Computed values

When TaBr adsorbed on Si-terminated TaSi2(10-12) is calculated with rev-vdW-DF2, the shortest bond from adsorbate Ta to surface Si is 2.55 Å, the shortest bond from adsorbate Ta to surface Ta is 3.15 Å and the Ta-Br bond length within the adsorbate is 2.45 Å.